Computed values

1. dysprosium dialuminide (Fd-3m, No. 227): r²SCAN volume per atom 20.0 A^3/atom
2. BaSrHfO$_4$ (I4mm, No. 107): r²SCAN volume per atom 16.0 A^3/atom
3. NiPd2I6 (C2/m): r2SCAN+U+rVV10 volume per atom 32.5 A^3/atom
4. Tl2OsO2F4 (C2/m): r²SCAN volume per atom 16.3 A^3/atom
5. Ni$_4$AuAl$_5$ (P4/mmm, No. 123): r²SCAN volume per atom 12.6 A^3/atom
6. Mg$_3$InGa (P2$_1$/m, No. 11): r²SCAN volume per atom 21.1 A^3/atom
7. CaHf(AsO4)2 (C2/m): r²SCAN volume per atom 14.0 A^3/atom
8. Y$_3$Mg$_3$Zn$_8$ (Immm, No. 71): r²SCAN volume per atom 19.1 A^3/atom